DFT results

| crystal | symmetry | case | functional | remark | result |
|---|---|---|---|---|---|
| gaseous EtCHO⁺ | - | doublet, cation of: propanal | ωB97X-D3(BJ) | - | Hirshfeld charge on the CH3 group 0.17 e; Hirshfeld charge on the CH2 group 0.23 e; Hirshfeld charge on the CH group 0.47 e; Hirshfeld charge on the O atom 0.13 e; Hirshfeld spin population on the CH3 group 0.03; Hirshfeld spin population on the CH2 group 0.14 |
| gaseous Si(vinyl)F3 | - | name: trifluoro(vinyl)silane | r2SCAN-D4//ωB97X-D3(BJ) | not checked against measurements; the ion is at best metastable; a dipole-bound anion wouldn't show in this basis | adiabatic electron affinity 0.06 eV |
| elementary step CH2NH2* + * → CH2* + NH2* on W(110) | - | - | RPBE//rev-vdW-DF2 | - | activation barrier from the adsorbed reactant 0.77 eV |
| Zr-doped rutile TiO2 (1 Zr replacing Ti in 8 formula units) | - | (110) film with the in-plane lattice parameters of IrO2, Cm symmetry, ideal rutile axes ordered a ≤ b, one domain, cell shape and volume fixed, 0 K | PBEsol | the same calculation in r2SCAN+rVV10 missed its lab check; a very soft mode makes the permittivity uncertain normal to the film; for one orientation of the dopants; the cell is polar, so this may be a frozen ferroelectric's response; its symmetry isn't settled; undoped rutile TiO2 comes out much too soft | lowest principal static permittivity 98.1; middle principal static permittivity 218; lower bound on the highest principal static permittivity 260 |
| zinc blende SiGe | - | N dopant on a Si site (N_{Si}), alloy with ordered site occupancy, spin-only moment 1 μ_B at charge state 0, 0 μ_B at charge state -1, higher-energy metastable configuration at charge state -1 | DD-r2SCAN | the same atoms are lower as another defect; such values missed their lab check | relaxation energy (charge 0, from the geometry of charge -1) 0.04 eV; Huang Rhys factor (charge 0, from the geometry of charge -1) 1.3; effective phonon energy (charge 0, along the 0/-1 configuration coordinate) 27 meV; relaxation energy (charge -1, from the geometry of charge 0) 0.04 eV; Huang Rhys factor (charge -1, from the geometry of charge 0) 1.3; effective phonon energy (charge -1, along the 0/-1 configuration coordinate) 27 meV |
| wurtzite ZnO with 4.17% Na and 4.17% In on the cation sublattice | - | stress-free, Zn44Na2In2O48 SQS supercell, one configuration | r2SCAN+rVV10 | not checked against measurements | electromechanical coupling kt² 10.5 % |
| α-aluminum(III) oxide | R-3c | Ru dopant on an Al site (Ru_{Al}), net charge -1 e | r2SCAN | - | distance from Ru to O (the 6 nearest O) 2.07 Å; stretching force constant between Ru and O (the 6 nearest O) 11.7 eV/Å² |
| underdense amorphous InGaZnO4 of density 5.53 g/cm³ | - | In atom (with a share of the trapped electrons; neighbours O at 2.17, 2.20, 2.25, 2.31 and 2.39 Å; nearest metal In at 3.14 Å; 1.89 Å from the defect) at an O vacancy (charge 0; the missing O was bonded to 2 In and 1 Zn; nearest metals In at 1.6 Å, In at 1.9 Å, Zn at 3.4 Å, Zn at 3.4 Å and Zn at 3.5 Å) | r2SCAN | a learned potential made the glass | gain of s electrons in the atom's sphere (relative to the same atom without the defect) 0.05 |
| orthorhombic Cu4O3 | Fddd | - | optB88-vdW//rev-vdW-DF2 | not checked against measurements; open d shells are described poorly without a U | harmonic enthalpy of formation at 298 K (from solid Cu and O2 gas at 1 bar) -0.645 eV/atom |
| hexagonal tungsten monocarbide | P-6m2 | free-standing 1.75 nm thick (11-20) film, 12-atomic-layer-thick film | RPBE on rescaled r2SCAN geometries | functionals differ widely on its moments; another spin state competes | largest atomic magnetic moment 0.00 μB |
| unsupported (112) nanosheet comprising 8 cationic layers of t-HfO2 (P42/nmc) | - | Miller indices referred to a 3.6 × 3.6 × 5.2 Å cell, 1 H2O adsorbed per 36 Å² surface cell on each side | r2SCAN+rVV10 | not checked against measurements; it may have no barrier to the lower form; only metastable | surface stress along the cell's 5.04 Å edge (positive if tensile) -2.11 N/m; surface stress perpendicular to the cell's 5.04 Å edge (positive if tensile) 3.23 N/m; magnitude of the shear surface stress along the cell's 5.04 Å edge 0.61 N/m |
| bare ruthenium(0001) | - | reaction MoCl5 → MoCl4* + Cl* at a full inhibitor layer of butanal (bound by butanal → C4H7O* + ½ H2; 3.8 per nm²), less one molecule per cell,, supercell area of 1.57 nm² | rev-vdW-DF2//r2SCAN+rVV10 | not checked against measurements; the inhibitors move aside, over an unknown barrier | reaction energy (from the separated reactants to the adsorbed products) -3.57 eV |